First-principles data

1. vacuum-separated ZrO₂ (100) slab containing 8 cation planes and constructed from the tetragonal structure (space group P42/nmc), indexing cell: 3.6 × 3.6 × 5.2 Å, surface substitution: O → 2 Cl, count on each face: 1 per 37 Å² cell: one-shot HSE06 on r²SCAN+rVV10 orbitals and geometries (remark: this method missed its lab check; the k-mesh can miss a band edge) average bulk-referenced IP of the two surfaces 9.71 eV
2. a free-standing (011) film of 8 cation layers cut from polar orthorhombic (Pca21) HfO2, polar axis c, with 3 H2O taken up on each face per 37 Å² cell: one-shot HSE06 on r²SCAN+rVV10 orbitals and geometries (remark: not checked against measurements; sensitive to the arrangement of H; the k-mesh can miss a band edge) ionisation energy of the positively polarised face 5.24 eV, IE of the P⁻ face 7.74 eV, electron affinity of the positive polar surface 0.85 eV, EA (negative polar face) 3.36 eV, calculated band gap (counting any surface states) 4.4 eV
3. a free-standing (010) film of 8 cation layers cut from polar orthorhombic (Pca21) Hf0.5Zr0.5O2, polar axis c, Hf and Zr in alternate planes, with 2 H2O taken up on each face per 27 Å² cell: one-shot HSE06 on r²SCAN+rVV10 orbitals and geometries (remark: this method missed its lab check; sensitive to the arrangement of H; the k-mesh can miss a band edge) average bulk-referenced IP of the two surfaces 7.74 eV